{"formula": "non-crystalline HfO2 with 6.7 surface OH groups per square nanometer", "case": "reaction TiCl4 → TiCl3* + Cl*, simulation cell cross-section 1.19 nm²", "xc": "r2SCAN+rVV10", "remark": "one patch of a glass that a learned potential made; other bonds change too", "length of the new Ti-O bond in the product [Å]": 1.69, "length of the new Cl-Hf bond in the product [Å]": 2.63}
{"formula": "non-crystalline InGaZnO4 with 6.9 surface OH per nm²", "case": "reaction O-Ti(NMe2)3* + H2O → O-Ti(NMe2)2(OH)* + HNMe2 (co-reactant's ligand exchange; following O-H* + Ti(NMe2)4 → O-Ti(NMe2)3* + HNMe2; the grafted Ti is bonded to two O of the surface), periodic surface cell, 1.16 nm²", "xc": "r2SCAN+rVV10", "remark": "one patch of a glass that a learned potential made", "length of the new Ti-O bond in the product [Å]": 1.95}
{"formula": "non-crystalline SiO2 with 4.1 surface OH groups per square nanometer", "case": "reaction O-H* + Ti(NMe2)4 → O-Ti(NMe2)3* + HNMe2 (Ti(NMe2)4 = tetrakis(dimethylamido)titanium), simulation cell cross-section 1.45 nm²", "xc": "r2SCAN+rVV10", "remark": "one patch of a glass that a learned potential made; the slab has a lower form", "length of the new Ti-O bond in the product [Å]": 1.95}